{"compound": "AlB2As3", "space_group": "P63mc, No. 186", "method": "DFT (r2SCAN)", "volume per atom [Å³ per atom]": 16.6}
{"compound": "MgSr2BaTe4", "space_group": "P-1, No. 2", "method": "DFT (r2SCAN)", "volume per atom [Å³ per atom]": 36.4}
{"compound": "Ge10H16O5", "space_group": "P1, No. 1", "system": "P = 2 GPa", "method": "r²SCAN+D3(BJ)", "volume per atom [Å³ per atom]": 12.5}
{"compound": "Cr3Si-type NiV3", "system": "uniaxial strain ∥ [111]: -3%", "method": "DFT (r2SCAN)", "volume per atom [Å³ per atom]": 12.4}
{"compound": "Cu4Pt3", "space_group": "R3m, No. 160", "system": "P = 1.5 GPa", "method": "PET-OMAD-S (machine-learned potential)", "volume per atom [Å³ per atom]": 13.1}
{"compound": "Be2Hg2SeTe3", "space_group": "P3m1, No. 156", "system": "biaxially strained by +0.8% in the (10-10) plane", "method": "DFT (r2SCAN)", "volume per atom [Å³ per atom]": 27.7}
{"compound": "InNb2", "space_group": "Cmcm, No. 63", "method": "DFT (PBEsol)", "volume per atom [Å³ per atom]": 18.6}
{"compound": "In2CaTe4", "space_group": "I422, No. 97", "method": "PET-OMat-S (machine-learned potential)", "volume per atom [Å³ per atom]": 35.0}
{"compound": "AlIn4P4Sb", "space_group": "R3m, No. 160", "system": "uniaxial strain ∥ [0001]: -0.5%", "method": "MACE-MPA-0 (machine-learned potential)", "volume per atom [Å³ per atom]": 26.9}
{"compound": "Ga8W", "space_group": "I4/mmm, No. 139", "method": "SG4", "volume per atom [Å³ per atom]": 16.2}
{"compound": "AgAuTi2", "space_group": "Pmma, No. 51", "method": "DFT (PBEsol)", "volume per atom [Å³ per atom]": 16.4}
{"compound": "PbTiMg2", "space_group": "P4/mmm, No. 123", "method": "DFT (PBEsol)", "volume per atom [Å³ per atom]": 20.2}